Computed values

CrSCl (Pmmn, #59), neutral S_i, 24-atom host supercell
functional: vdW-DF2
total spin magnetic moment of the cell: 24 μB
largest on-site spin moment: 2.896 μB